Crystal & Space group & System & Method & Remark & Result \\
\hline
a single Si adatom on monolayer 1T-ZrS2 & - & - & r2SCAN+rVV10 & may depend on the cell and k-mesh & closest S separation at the energetically most favourable adsorption site 2.33 Å; vertical distance above the outermost atom of the clean surface, at the minimum-energy site 1.17 Å; net Bader charge at the lowest-energy adsorption site 1.30 e; adatom local spin magnetic moment, magnitude, by Hirshfeld analysis at the energetically most favorable site 0.01 Bohr magnetons \\
Al(CH$_{3}$)$_{3}$ on Al/Co-terminated CoAl(110) with 3.3 preadsorbed CH$_{2}$CHCH$_{2}$ per nm² & - & surface cell area 0.91 nm² & rev-vdW-DF2 & - & net adsorbate charge (Bader partitioning of the electron density) 0.12 e; adsorption-induced work function shift Δφ 0.29 eV; wavenumber of the stiffest harmonic adsorbate mode 3070 cm-1 \\
O vacancy occupied by a single H atom in amorphous In-Si-Zn-O (In:Si:Zn = 3:1:2) & - & averaged over sites & HSE06 + transition-state theory with r2SCAN prefactors & a learned potential made the glass; not checked against measurements & log10 hopping rate [s⁻¹], metal-bound H to OH, lowest-E$_{a}$ hop, charge state +1, 100 °C -0.1; log10 hopping rate [s⁻¹], metal-bound H to OH, lowest-E$_{a}$ hop, charge state +1, 250 °C 3.7; log10 hopping rate [s⁻¹], metal-bound H to OH, lowest-E$_{a}$ hop, charge state +1, 400 °C 5.9 \\
cubic Sc$_{2}$O$_{3}$ & - & point defect Ni$_\text{i}$, chemical potentials referenced to the elemental phases & rev-vdW-DF2 with HSE06 band edges & a lower state may be missing; not checked against measurements & formation energy ΔE$_{f}$ with the Fermi level at the center of the bandgap 3.11 eV; q minimizing the formation energy E$_{f}$(q) at E$_{F}$ = E$_{g}$/2 above the VBM 1 e \\
sapphire (Al$_{2}$O$_{3}$) & - & point defect Mo$_\text{Al}$, charge +2, spin 1/2, about C1 symmetry, nucleus: O with 3 Al at 1.89 to 2.05 Å and 1 Mo at 1.93 Å, 1.93 Å from the atom with the most spin & HSE06 & - & p-orbital spin population in the atom's PAW sphere 0.039 electrons \\
CH$_{2}$NH* → CH$_{2}$N* + H* on Al/Cu-terminated η2-CuAl(001) (axes b < c < a) & - & - & rev-vdW-DF2 & - & r(N···H) of the scissile bond in the transition structure 1.58 Å; magnitude of the TS imaginary frequency with the slab atoms held fixed 1050 cm-1; Bader charge on the adsorbate in the transition state (net) -0.98 e; zero-point energy contribution to the forward activation barrier -0.24 eV \\
(111)-oriented polar orthorhombic Hf$_{0.5}$Zr$_{0.5}$O$_{2}$ (space group Pca2_1) between short-circuited (0001)-oriented ruthenium electrodes & - & 6 cation planes thick, ordered alloy, hcp Ru strained to fit the film, abrupt single-domain model, polarization counted from cubic fluorite, with Mg in place of all the outermost cations and 1 O removed for each outermost cation at its top interface, polarized away from the top interface, at the interface that the polarization points away from & r2SCAN+rVV10 & not checked against measurements; the film reconstructed here & surface density of contacts between the film's O and the electrode's Ru 8.8 per nm²; minimum d(O–Ru) across the interface (film O, electrode Ru) 2.17 Å; mean interfacial bond length between film O and electrode Ru 2.20 Å; surface density of contacts between the film's Mg and the electrode's Ru 19.9 per nm²; minimum d(Mg–Ru) across the interface (film Mg, electrode Ru) 2.72 Å; mean interfacial bond length between film Mg and electrode Ru 3.00 Å \\
polar orthorhombic HfO$_{2}$ & Pca2$_{1}$ & Si$_\text{Hf}$-N$_\text{O}$, charge 0, spin 1/2, on the O site with 3 Hf at a mean 2.10 Å, about C1 symmetry, nucleus: O with 1 Si at 1.97 Å and 3 Hf at 2.14 to 2.30 Å, 2.64 Å from the atom with the most spin & DD-PBE0 on HSE06 geometries & this charge is never the stable one; the electron may be partly the host's own & ¹⁷O isotropic hyperfine coupling constant -8.40 MHz; axial component of the ¹⁷O hyperfine tensor, (A∥ − A$_{iso}$)/2 -4.21 MHz; ¹⁷O C$_{Q}$ -1.80 MHz; Voronoi spin population of the atom 0.024 electrons \\
single Mg adatom at a close-packed step of Rh(100) & - & - & PBEsol & - & d(Rh)_min at the bottom of the step 2.67 Å; adatom Bader charge at the step's foot 1.37 e; Hirshfeld spin moment, absolute value, at the step's foot 0.00 Bohr magnetons \\
reaction SiH3CH3* → CH3* + SiH3* on Co/Si-terminated CoSi(100) precovered with 1.9 (EtCp) per nm² & - & surface cell area 1.56 nm² & RPBE//rev-vdW-DF2 & it may split as it lands & forward activation barrier from the adsorbed reactant 0.99 eV \\
a Si vacancy near the interface of Si4O5N2 on Si(001) & - & 3.4 Å into the Si from interface 1, at a site bonded to 4 Si & HSE06 & one site in one model; the defect moves or rebonds away from this site & net spin magnetic moment in charge state -3 1 Bohr magnetons; d$_{min}$(Si–Si) across the vacancy, q = -3 2.39 Å; Hirshfeld spin population of the most spin-polarized atom, Si, charge state -3 0.17 Bohr magnetons \\
reactant complex of the gas-phase abstraction Rh(EtCp)(chd) + CH3 → Rh(cyclo[C(CHCH3)CHCHCHCH])(chd) + CH4 & - & doublet; chd: 1,3-cyclohexadiene & PW6B95-D3(BJ)//ωB97X-D3(BJ) & not checked against measurements & relative enthalpy ΔH at 298 K (isolated reactants taken as zero) -6.8 kJ mol⁻¹ \\
gas-phase ion-pair formation e⁻ + SiCpMe3 → SiMe3⁺ + Cp⁻ + e⁻ & - & - & CCSD(T)//ωB97X-D3(BJ) & not checked against measurements & thermochemical threshold E$_{th}$(0 K) 7.74 eV \\
polar orthorhombic (Pca21) HfO$_{2}$ with Be on 3.12% of the cation sites and compensating vacancies on 1.56% of the O sites & - & (111) film, -2% epitaxial strain, one Hf$_{31}$BeO$_{63}$ SQS supercell & r2SCAN+rVV10 & not checked against measurements & a 5.189 Å; lattice constant b 4.993 Å; cell parameter c 4.989 Å \\
the reaction Hf(NH2)F3* → HfF3* + NH2* on Hf/N-terminated HfN(100) & - & - & harmonic transition-state theory on r2SCAN+rVV10//rev-vdW-DF2 & the same calculation in rev-vdW-DF2 missed its lab check on barriers & log₁₀ of the forward rate constant k$_{f}$ (s⁻¹) at 200 °C 0.8; log₁₀ of the forward rate constant k$_{f}$ (s⁻¹) at 300 °C 3.0; log₁₀ of the forward rate constant k$_{f}$ (s⁻¹) at 400 °C 4.6; common logarithm of the rate constant of the back reaction in s⁻¹ per site, at 300 °C and unit coverages 9.9 \\
InAl$_{7}$N$_{8}$ & Cm & point defect Re$_\text{In}$, alloy with an ordered atomic arrangement & r2SCAN with HSE06 band edges & spin-orbit coupling matters here, and is left out; less sure for a partly filled d or f shell; a charge may not be stable; an unsure finite-size correction; the host's gap may be too narrow & (+4/+3) CTL above the VBM 0.22 eV; (+4/+3) CTL below the CBM 4.31 eV \\
amorphous indium zinc oxide with an atomic In:Zn ratio of 1:5 & - & O atom (bonded to 4 Zn; 4.00 Å from the defect) at interstitial H (charge -1; as H on metal; nearest metals Zn at 1.7 Å, Zn at 1.7 Å, Zn at 1.9 Å, Zn at 3.1 Å and Zn at 3.2 Å) & r²SCAN & not checked against measurements; a learned potential made the glass; usually not the lowest form at this charge; without the cell's charged background, about 0.2 eV higher per unit of positive charge; with the core hole its sign may differ & O 1s binding energy shift in the initial-state approximation, relative to the O mean in the pristine film 0.32 eV; initial-state ΔBE(O 1s) vs. the same atom without the defect 0.22 eV \\
Ti-site co-substituted α-PbO$_{2}$-type TiO$_{2}$ (1 Lu + 1 Ta, 16-f.u. cell) & - & lowest-energy configuration found, zero stress & LDA & the same calculation in r2SCAN+rVV10 missed its lab check; the rutile cell can't hold a distortion that may lower it; these methods wrongly put other TiO2 phases below rutile; the α-PbO2-type cell's phonons weren't tested & relative energy (rutile = 0) -45.0 meV per formula unit \\
β-Ga2O3 (C2/m) with Nb on 1.67% of the Ga sites (6.3×10²⁰ cm⁻³) & - & periodic array of neutral dopants, site beside 6 O, at the undoped r2SCAN lattice, site symmetry m, no spin-orbit coupling & TASK on r2SCAN geometries & not checked against measurements; dopant states pin the Fermi level, so the carrier count is an estimate & mean position of the second-lowest majority-spin-channel Nb-d state in the conduction band with respect to the valence-band top 5.02 eV; lower band edge of the next-to-lowest majority-spin Nb d level inside the conduction band, above E$_{V}$ 5.01 eV; top of the second-lowest majority-spin Nb d level in the conduction band above the valence band edge 5.02 eV; occupation of the second-lowest majority-spin Nb d level in the CB 0.0 %; second-lowest majority-spin Nb d conduction-band level weight on Nb 76 % \\
HfZrO$_{4}$ & Pc & H$_\text{i}$-Ta$_\text{Hf}$, μ$_{tot}$(q = 0) = 0 μB, μ$_{tot}$(q = -1) = 1 μB, q = -1 in a metastable atomic configuration & r²SCAN & from an extrapolated curve; such barriers missed their lab check, and real ones can be far lower & classical thermal barrier for electron capture from the 1D configuration-coordinate model, starting charge state 0 0.03 eV; Marcus barrier for electron capture in charge state 0 0.04 eV \\
Ta$_{2}$AlC & P6$_{3}$/mmc & Cl at a vacancy trap on the Ta sublattice & r²SCAN & not checked against measurements & base-10 logarithm of the number of vacancies per host atom needed to bind half of the chlorine atoms at 100 °C -23.2; base-10 logarithm of the number of vacancies per host atom needed to bind half of the chlorine atoms at 400 °C -13.2; base-10 logarithm of the number of vacancies per host atom needed to bind half of the chlorine atoms at 800 °C -8.6 \\
(OH + H)/Si(100)-(2×1) (one pair per dimer, all OH on one side of the row) & - & C atom (in a molecule with no bond to the surface; bonded to 3 H and C; one of 3 alike) of intact adsorbed NEt3, coverage 0.85 × 10¹⁴ cm⁻² & HSE06 ΔSCF on r2SCAN+rVV10 geometries & the surface is metastable, as it has a lower form & C 1s core ionization energy (relative to the vacuum level of the surface with no adsorbate, calibrated using one experimental peak) 289.74 eV \\
wurtzite ZnO & P63mc & Cu on Zn's site next to Sn on Zn's site, charge +2, spin 1/2, about C1 symmetry, nucleus: O with 1 Cu at 1.89 Å and 3 Zn at 1.95 to 2.01 Å, 1.89 Å from the atom with the most spin & r2SCAN on HSE06 geometries & in a test radical the isotropic part was over 25% off the all-electron value & ¹⁷O isotropic hyperfine coupling constant -22.7 MHz; axial component of the ¹⁷O hyperfine tensor, (A∥ − A$_{iso}$)/2 -15.3 MHz \\
PtAl$_{2}$ & Fm-3m & point defect K$_\text{Pt}$, rich limits from the elemental reference phases or the onset of spontaneous vacancy formation, neglecting secondary compound phases & PBEsol on r2SCAN geometries & not checked against measurements & K impurity formation energy in the Pt-rich limit, referenced to bulk K 5.52 eV; K impurity formation energy in the Al-rich limit, referenced to bulk K 2.92 eV \\